DFT results

compound	symmetry	method	remark	E$_{form}$ [eV atom⁻¹]
GaAl$_5$Sr	P4mm	optB88-vdW	doubtful: it includes the strain energy of another functional's geometry	-0.2
Ta7Ir6	R-3m	HSE06	doubtful: it includes the strain energy of another functional's geometry	-0.6
Sn$_3$NiIr$_7$Ge	Cm	N12	doubtful: it includes the strain energy of another functional's geometry	-0.2
Mn3Co2Te6	R-3	TM	doubtful: it includes the strain energy of another functional's geometry	-0.2
NbTiSi$_4$	C2/m	r2SCAN	-	-0.5
spinel CdIn2O4	Fd-3m	PBEsol	-	-1.5
InTi$_4$MgN$_2$	P-6m2	r2SCAN	-	-1.1
V$_4$O$_2$HF$_7$	P1	PBEsol	-	-2.4